{"compound": "YSc3Hf4Ag4", "space_group": "Cm, no. 8", "method": "PBEsol", "bulk modulus B0 [GPa]": 92}